Computed values

1. NaCl-type LaO (100): r²SCAN adsorption energy E_ads of H at the r2SCAN level -0.41 eV, r²SCAN adsorption energy of NH2 -1.27 eV, E_ads(H) − E_ads(NH2) (r²SCAN) 0.86 eV
2. FeWN2 in P63/mmc, (0001) surface, slab: large: r²SCAN adsorption energy E_ads of H at the r2SCAN level -0.86 eV, adsorption energy E_ads of S at the r2SCAN level -2.51 eV, hydrogen adsorption energy minus sulfur adsorption energy with the r2SCAN meta-GGA functional 1.64 eV
3. Ni3ZnGa3Ge in R-3m, (0001) surface, slab: large: r²SCAN adsorption energy E_ads of H at the r2SCAN level -0.09 eV, r²SCAN adsorption energy of CO -0.96 eV, E_ads(H) − E_ads(CO) (r²SCAN) 0.87 eV
4. CuZr8N8S5 (001) in P2/m, slab: large: r²SCAN adsorption energy E_ads of H at the r2SCAN level -0.39 eV, r²SCAN adsorption energy of OH 0.65 eV, E_ads(H) − E_ads(OH) (r²SCAN) -1.04 eV
5. Ni6ZnGa5 (0001) in P6/mmm: r²SCAN adsorption energy E_ads of H at the r2SCAN level -0.82 eV, adsorption energy E_ads of Cl at the r2SCAN level -1.31 eV, hydrogen adsorption energy minus chlorine adsorption energy with the r2SCAN meta-GGA functional 0.49 eV
6. MgMn3Au2Te12 (010) in P2_1, slab: large: r²SCAN adsorption energy E_ads of H at the r2SCAN level 0.69 eV, r²SCAN adsorption energy of CO -0.15 eV, E_ads(H) − E_ads(CO) (r²SCAN) 0.84 eV
7. Mn3FeCo4Sb2 (0001) in R-3m: r²SCAN adsorption energy E_ads of H at the r2SCAN level -0.56 eV, r²SCAN adsorption energy of CO -1.89 eV, E_ads(H) − E_ads(CO) (r²SCAN) 1.33 eV
8. BaNiPdGe2 (001) in I-4m2, slab: large: r²SCAN adsorption energy E_ads of H at the r2SCAN level 0.06 eV